Calculated properties

With WC, we obtain for BFe<sub>6</sub>GeSi (P-6, #174) a theoretical electronic band gap of 0.00 eV.